Computed values

- amorphous oxide of In and Ga in the atomic ratio 1:1, Ga atom (bonded to 4 O and 1 H; to 4 O without the defect; 2.00 Å from the defect) at interstitial H (charge -1; as H on metal; nearest metals Ga at 1.7 Å, Ga at 2.0 Å, In at 3.1 Å, In at 3.1 Å and In at 3.3 Å): DFT-r2SCAN (remark: such values missed their lab check; a learned potential made the glass; usually not the lowest form at this charge) ⁷¹Ga quadrupole coupling C_Q (eQV_zz/h) 20.9 MHz, EFG asymmetry parameter η 0.54
- monoclinic HfO2 (P21/c), Ca on Hf's site next to Nb on Hf's site, charge 0, spin 1/2, about C1 symmetry, nucleus: Hf with 7 O at 2.04 to 2.25 Å, 3.79 Å from the atom with the most spin: DFT-HSE06 (remark: this charge is never the stable one) spin density integrated over the atom's Voronoi cell -0.001 electrons, d-orbital spin population in the atom's PAW sphere -0.001 electrons
- sapphire (Al2O3), Cl-for-O substitution complexed with an Y-for-Al substitution, charge 0, spin 1/2, about C1 symmetry, nucleus: Al with 5 O at 1.78 to 2.03 Å and 1 Cl at 2.12 Å, 4.15 Å from the atom with the most spin: r²SCAN on HSE06 geometries (remark: this charge is never the stable one; the isotropic part lacks core polarization) a_iso(²⁷Al) 194 MHz, ²⁷Al anisotropic hyperfine constant b (A∥ = a + 2b) 4.91 MHz
- cubic ordered Mg0.25Zn0.75Se (P-43m), interstitial Al atom, an ordered alloy: DFT-r2SCAN QTAIM charge of the Al atom with the defect in the +3 charge state 2.28 e
- monolayer H-terminated Ge(111) (one H per top Ge atom) after adsorbing 0.8 HF molecules per nm², reaction HF(g) → HF(surface, split or whole), 1.25 nm² cell: r²SCAN+rVV10 (remark: this method missed its lab check on metals; a rebuilt layer, which a real surface needn't reach) ΔE_r averaged over coverage from 0 to this value 0.26 eV
- In on the Si site near the a-SiO2/a-InGaZnO4 heterointerface (interface model 2), 5.7 Å into the amorphous SiO2 from interface 1, at a site bonded to 4 O: TASK (remark: one site in one model; one charge is only metastable; involves a charge at which the stack's own anions bond to each other; the same calculation in HSE06 missed its lab check) thermodynamic transition level ε(+1/0) relative to the valence band maximum of amorphous InGaZnO4 -1.00 eV
- reaction Cu(hfac)(vtms)* → Cu(vtms)* + hfac* on Al-terminated θ-CuAl2(001) precovered with 13.7 H per nm², 1.83 nm² cell, hfac: hexafluoroacetylacetonate, vtms: vinyltrimethylsilane, SiC5H12: RPBE//rev-vdW-DF2 (remark: the surface itself rearranges; the layer rearranges into a higher form than its reference, and a lower one may exist; may include a further rebuilding of the surface; it binds differently on the clean surface; the top lies below the separated reactants or products) change in apparent activation energy relative to the clean surface, both measured from the gas phase 1.03 eV
- amorphous In-Ga oxide (In:Ga = 2:1), Ga atom (bonded to 4 O at 1.82 to 1.86 Å), defect-free, quenched sample 6: LAK on r²SCAN geometries (remark: such values missed their lab check; a learned potential made the glass; the sign means little, as η is near 1) ⁷¹Ga quadrupole coupling C_Q (eQV_zz/h) -4.5 MHz
- interstitial V in amorphous W64B20N16, relaxed from the largest voids, mean over sites: DFT-r2SCAN (remark: a learned potential made the glass) net Bader charge on V in the relaxed resting position 1.14 e, volume of the Bader basin of V at its resting site 8.7 Å3, magnetic moment on V at its relaxed site 0 Bohr magnetons, minimum interatomic distance to V at its resting site 2.01 Å
- layered hexagonal (held flat) GaN with Zn on 8.33% of the cation sites and Hf on 8.33% of the cation sites, clamped to the wurtzite phase's (0001) plane at -2% biaxial strain, one quasi-random Ga40Zn4Hf4N48 cell: r²SCAN+rVV10 (remark: not checked against measurements) ΔE relative to the wurtzite film 558.0 meV per formula unit
- wurtzite AlN (P63mc), Pt-for-Al substitution, charge +2, spin 1/2, about Cs symmetry, nucleus: Pt with 4 N at 1.97 to 2.03 Å, part of the defect and with the most spin: r²SCAN on HSE06 geometries spin density integrated over the atom's Voronoi cell 0.398 electrons
- clean InSb(110), reaction H2S(g) → SH* + H* (dissociative adsorption; SH goes to the In atom and H to the Sb atom) at two bonded surface atoms (bare In and bare Sb), 1.80 nm² cell: transition-state theory on r²SCAN+rVV10 (remark: this method missed its lab check on barriers) common logarithm of the barrier-crossing frequency per free site, in s⁻¹, from the gas at 1 Torr and 300 °C -0.3, common logarithm of the barrier-crossing frequency per free site, in s⁻¹, from the gas at 1 Torr and 400 °C 0.2, common logarithm of the barrier-crossing frequency per free site, in s⁻¹, from the gas at 1 Torr and 500 °C 0.5, log10 k_ads→TS (k in s⁻¹) at 300 °C 4.3, log10 k_ads→TS (k in s⁻¹) at 400 °C 5.6, log10 k_ads→TS (k in s⁻¹) at 500 °C 6.6
- Mo/o-ZrO2/Mo stack in short circuit ((001)-oriented Pca2_1 film, (110)-oriented metal), 8 cation planes thick, bcc Mo strained to fit the film, abrupt single-domain model, polarization counted from cubic fluorite, with 1/2 O added and 1/2 H added for each outermost cation at its top interface, polarized toward the top interface: RPBE on r²SCAN+rVV10 geometries (remark: not checked against measurements; includes any change in the interface's reconstruction) energy change from the stoichiometric interface relative to O2 and H2 at 0 K, uncorrected -3.75 eV per OH added
- hexagonal TaN (P-6m2), Pt-for-N substitution: RPBE on r²SCAN geometries (remark: not checked against measurements) E_sol(Pt) vs. bulk Pt and N2 9.06 eV
- clean 2×1-reconstructed Si0.5Ge0.5(001) surface, band of the symmetric Si-H stretch of SiH2 bonded to two Si (one mode per cell) at the reacting site after the step Si2H6(g) → Si2H5* + H* (at the two atoms of one dimer (bare Si and bare Si)), 2.5 nm² cell: rev-vdW-DF2 (remark: the product may have lower forms) mean bond length ⟨r⟩ of the stretching bonds 1.501 Å
- hydroxylated rutile-SnO2(110) carrying 4.7 terminal OH nm⁻² and 4.7 bridging OH nm⁻², reaction O-H* + Ga(NMe2)3 → O-Ga(NMe2)2* + HNMe2 (first ligand exchange), 1.29 nm² cell: r²SCAN+rVV10 (remark: sensitive to the slab's thickness) d_Ga-O (new bond, final state) 1.83 Å
- Si dangling bond with back-bonds to two Si and one Ge near the interface between the HfO2/SiO2 bilayer and Si0.75Ge0.25(001) pseudomorphic to Si, 0.4 Å into the Si0.75Ge0.25 from interface 1, the upper (001) face of Si0.75Ge0.25 against SiO2, total charge 0, reaction: Si-H + H2O → Si-OH + H2: DFT-r2SCAN (remark: one path at one site in one model; not checked against measurements) E(initial) w.r.t. isolated passivated site (q = 0) + gas-phase H2O -1.64 eV
- interstitial H close to the interface of Al2O3 on the In-terminated (001) surface of InP, 1.7 Å into the InP from interface 2, the lower cation-terminated (001) face of InP against Al2O3, bonded to 1 P at charge +1, bonded to 1 P at charge -1: TASK (remark: one site in one model; a metastable level in HSE06; the same calculation in HSE06 missed its lab check) (+1/0) charge transition level above the VBM of InP 1.38 eV
- Ba,Ta-codoped polar orthorhombic HfO2 (Pca2₁) with 3.12% Ba and 6.25% Ta on the cation sites, stress-free, one quasi-random Hf29Ta2BaO64 cell, single domain, axis 1 the long one and 3 along the polarization as counted from fluorite: DFT-PBEsol (remark: not checked against measurements) elastic stiffness C44 86 GPa, elastic stiffness C55 86 GPa, elastic stiffness C66 124 GPa
- amorphous Ga-Zn oxide (Ga:Zn = 2:1), Zn atom (bonded to 4 O; 2.72 Å from the defect) at interstitial H (charge +1; as a hydroxyl; nearest metals Zn at 2.4 Å, Zn at 2.5 Å, Ga at 2.6 Å, Zn at 2.7 Å and Ga at 3.0 Å): DFT-r2SCAN (remark: not checked against measurements; a learned potential made the glass; includes a lasting rearrangement of the glass; without the cell's charged background, about 0.2 eV higher per unit of positive charge; with the core hole its sign may differ) initial-state Zn 1s core-level binding energy shift relative to the Zn average in the defect-free film -0.18 eV, initial-state contribution to the Zn 1s binding energy shift, referenced to the same atom with no defect present 0.09 eV
- cubic GaAs, Cu-for-Ga substitution complexed with a S-for-As substitution, charge -1, atom: S with 1 Cu at 2.35 Å and 3 Ga at 2.42 Å, part of the defect: DFT-r2SCAN QTAIM atomic charge of S in the ground state -0.85 e
- GaN(10-10) terminated by one NH2 per top Ga and one H per top N, after NH2→Br substitution of 1.0 per nm², 0.99 nm² cell: HSE06//r²SCAN+rVV10 ΔE_vac vs. the unmodified surface (referenced to the potential deep in the slab) 0.44 eV
- Ga3AlP4 (P-43m), Na on Ga's site, an ordered alloy: DFT-r2SCAN closest sodium–phosphorus distance, charge state 0 2.63 Å, magnitude of the Na displacement from its lattice site for defect charge 0 0.26 Å, closest sodium–phosphorus distance, charge state -1 2.59 Å, magnitude of the Na displacement from its lattice site for defect charge -1 0.23 Å, closest sodium–phosphorus distance, charge state -2 2.57 Å, magnitude of the Na displacement from its lattice site for defect charge -2 0.02 Å
- diamond cubic Si (Fd-3m), Ge at a substitutional site complexed with a Si self-interstitial, net spin 1 μB at charge +1 and 0 μB at charge 0, in a metastable form at charge +1: DD-r²SCAN + one-dimensional multiphonon theory with HSE06 coupling (remark: it has rearranged away from the named sites; one charge is never the lowest (negative U); one vibration describes it poorly; from an extrapolated curve; other routes probably dominate; such values missed their lab check badly, and real capture can be far faster) σ_n(T = 300 K) for direct multiphonon capture of an electron at a defect of charge +1 3.3e-19 cm²
- an extra K atom in amorphous Ti38B25N37, relaxed from the largest voids, mean over sites: RPBE on r²SCAN geometries (remark: the same calculation in r2SCAN missed its lab check; a learned potential made the glass; other atoms move most in some hops; single hops understate the barrier to diffusion) lowest single-hop migration barrier 2.24 eV, solution energy at the saddle point of the lowest-barrier hop, relative to bulk K 5.23 eV
- oxygen vacancy in amorphous mixed Sn–Zn oxide, metal ratio Sn:Zn = 1:2, mean over sites: DFT-r2SCAN (remark: a learned potential made the glass; not checked against measurements; the RPA puts such levels lower in energy; some of its traps are shallow in r2SCAN, and may ionise in a larger cell) (0/2+) thermodynamic transition level below the conduction band edge -0.18 eV, thermodynamic transition level ε(+2/0) measured downwards from the CBM, after any downhill hop in each charge state -0.28 eV, +2/0 transition level below the conduction band, with both charges kept at one site -0.04 eV
- M-phase (P21/c) ZrO2 (001) film with 6 layers of metal ions and vacuum on both sides, 2×1 cell, bare, doped with 2 Sc for Zr and 1 O vacancy per 54 Å² cell, dopants in the middle layers: r²SCAN+rVV10 (remark: not checked against measurements; the doped film is only metastable; includes a rearrangement of a face) E_sol, Sc from bixbyite Sc2O3, monoclinic ZrO2 given off 0.679 eV per Sc, absolute change in vacuum-level offset upon doping 0.25 eV
- gas-phase dissociative electron attachment e⁻ + TiH(vinyl)3 → Ti(vinyl)3⁻ (rearranged) + H: r²SCAN-D4//ωB97X-D3(BJ) (remark: not checked against measurements; a ground state's spin is unsure) thermodynamic energy threshold E_thr at 0 K 2.05 eV
- hexagonal La2O3 (P-3m1), N on O's site next to Zr on La's site, charge +1, spin 1/2, on the O site with 6 La at a mean 2.73 Å, about C1 symmetry, nucleus: La with 7 O at 2.35 to 2.79 Å, 4.85 Å from the atom with the most spin: DD-PBE0 on HSE06 geometries (remark: this charge is never the stable one) spin density integrated over the atom's Voronoi cell 0.002 electrons
- reaction AlH(CH3)2Cl* + Cu* → Al(CH3)2Cl* + CuH* on Al/Cu-terminated η2-CuAl(001) (axes b < c < a): optB88-vdW//rev-vdW-DF2 (remark: this method puts whole depositions too far uphill) surface reaction energy ΔE, each adsorbate in its own cell -0.36 eV
- an O vacancy near the interface of SiO2 on Si(001) (model 3), 0.4 Å into the amorphous SiO2 from interface 1, at a site bonded to 2 Si: HISS (remark: one site in one model; one charge is only metastable; the same calculation in HSE06 missed its lab check) E(+2/0) − E_V, with E_V of Si -0.99 eV, E(+1/0) − E_V, with E_V of Si -2.36 eV
- pristine Ru(0001) slab, band of the umbrella of CH3 bonded to C (2 modes per cell) at the reacting site before the step ZnEt* → Zn* + Et* (earlier: ZnEt2 dissociates at its bond to Et), 1.0 nm² cell: r²SCAN+rVV10 (remark: such values missed their lab check in r2SCAN+rVV10) intensity-weighted average harmonic wavenumber 1390 cm-1